Computed values

r²SCAN+rVV10 gives RbZr₂Se₆ in #71 an absorption of a small sphere in water (400 to 700 nm) of 16 μm²/μm³ and an absorption of a small sphere in water (700 to 1350 nm) of 2.3 μm²/μm³.
DFT (r2SCAN) gives Fe3In2S2 in R-3m an absorption of a small sphere in water (400 to 700 nm) of 18 μm²/μm³ and an absorption of a small sphere in water (700 to 1350 nm) of 6.8 μm²/μm³.
DFT (r2SCAN) predicts that HfNb₂Pd₅Pt₄ in #139 has an absorption of a small sphere in water (400 to 700 nm) of 7.4 μm²/μm³ and an absorption of a small sphere in water (700 to 1350 nm) of 3.6 μm²/μm³.
DFT (r2SCAN) predicts that Sc₂MgIn₂ in #127 has an absorption of a small sphere in water (400 to 700 nm) of 23 μm²/μm³ and an absorption of a small sphere in water (700 to 1350 nm) of 6.9 μm²/μm³.